Simulation summary

According to r2SCAN+rVV10, a (110)-oriented ordered In0.875Ga0.125As surface in F-43m, #216 has a γ_surf of 0.70 J m⁻².